Simulation summary

Q: What does r2SCAN+rVV10 give for ReTeSe (space group F-43m)?
A: The shear modulus is 52 GPa and the Young's modulus is 130 GPa.

Task: estimate the r²SCAN result for PbW2O8 (space group P213, #198).
Answer: shear modulus 27 GPa and Young's modulus 73 GPa

Q: What does r2SCAN+rVV10 give for CdBeSe2 (space group I-42d, #122)?
A: The shear modulus is 29 GPa and the Young's modulus is 77 GPa.

Task: estimate the r2SCAN+rVV10 result for EuAg7GaSn3Te4Se8 (space group P1, #1).
Answer: shear modulus 11 GPa and Young's modulus 29 GPa

Q: What does r2SCAN+rVV10 give for KSr4GaAs2Te3 (space group P42/m)?
A: The shear modulus is 18 GPa and the Young's modulus is 46 GPa.

Task: estimate the r2SCAN+rVV10 result for Hg4CdTe5 (space group P21, #4).
Answer: shear modulus 7 GPa and Young's modulus 19 GPa
In the lab, Hg0.8Cd0.2Te (alloy, F-43m) shows a Young's modulus of 48.1 GPa (single crystal, (111) face, Bridgman-grown).

Q: What does r²SCAN give for CsTi2As2O (space group Pmmn, #59)?
A: The shear modulus is 13 GPa and the Young's modulus is 34 GPa.

Task: estimate the GGA-PBEsol result for Ti5TaAlSnO (space group Pmn21).
Answer: shear modulus 66 GPa and Young's modulus 172 GPa

Q: What does r²SCAN give for Cs2MgHg2Te4 (space group Ibam)?
A: The shear modulus is 8 GPa and the Young's modulus is 20 GPa.

Task: estimate the r²SCAN result for Ti4ZnAl11 (space group P4mm, #99).
Answer: shear modulus 91 GPa and Young's modulus 217 GPa

Task: estimate the r²SCAN result for Rb2MgAlGe2 (space group P-4m2).
Answer: shear modulus 13 GPa and Young's modulus 31 GPa

Q: What does r²SCAN give for W3MnIr4 (space group P2/m)?
A: The shear modulus is 157 GPa and the Young's modulus is 404 GPa.